La₂ZnNiS₆ [Pc] was studied in r²SCAN+rVV10, where its formation energy equals -1.52 eV/atom. Within r²SCAN+rVV10, TmWO3(PO4) [P21] is found to have a formation energy of -2.92 eV/atom. Within HSE06 hybrid DFT, Pb₂ScOsO₆ [R3] is found to have a formation energy of -1.71 eV/atom. Ru3Ge [I-4] was studied in r2SCAN meta-GGA, where its formation energy equals 0.05 eV/atom. PtSnS2 [C2/c] was studied in r²SCAN+rVV10, where its formation energy equals -0.50 eV/atom. Ti₂C [P3̄m1] was studied in optB86b-vdW, where its formation energy equals -0.66 eV/atom. Co2SbTe [P-6m2] was studied in r2SCAN meta-GGA, where its formation energy equals -0.02 eV/atom. Within r²SCAN+U, Cs₃NaFe₁₂O₂₀ [Fm3̄] is found to have a formation energy of -1.64 eV/atom.